Calculated properties

Compound, Space group, Functional, Result
cubic BaCu₃Pd₄O₁₂, No. 204, DFT (r2SCAN), nearest neighbours (Cu–O) 1.87 Å; nearest neighbours (Pd–O) 2.05 Å; nearest neighbours (Ba–O) 2.76 Å
orthorhombic Hf₃V₄P₄, No. 71, DFT (r2SCAN), nearest neighbours (V–P) 2.35 Å; nearest neighbours (Hf–P) 2.63 Å